Within HSE06+D3, Bi2Sb2STe5 (R3m) (-1% uniaxial strain along [11-20]) is found to have a lattice constant c of 61.29 Å, a density of 6.960 g/cm³, a mean distance to the nearest neighbour of 2.973 Å, a shortest distance from Bi to its first shell of neighbours of 2.754 Å, a longest distance from Bi to its first shell of neighbours of 3.203 Å and a mean transverse strain of 0.342 %.

TaLa2MgO6 (#148) (biaxially strained by -3% in the (11-20) plane) was studied in r2SCAN, where its lattice constant c equals 12.85 Å, its density equals 7.876 g/cm³, its mean distance to the nearest neighbour equals 2.087 Å, its shortest distance from La to its first shell of neighbours equals 2.395 Å, its longest distance from La to its first shell of neighbours equals 2.438 Å and its strain normal to the (11-20) plane equals 2.268 %.

Within PBEsol, Al2CaS4 (#97) (+0.8% [100] uniaxial strain) is found to have a lattice constant c of 5.856 Å, a density of 2.481 g/cm³, a mean distance to the nearest neighbour of 2.368 Å, a shortest distance from Ca to its first shell of neighbours of 3.004 Å, a longest distance from Ca to its first shell of neighbours of 3.039 Å and a mean transverse strain of -0.221 %.

Within r²SCAN+D3(BJ), C2H6Cd (#14) (remark: doubtful) is found to have a lattice constant c of 7.523 Å.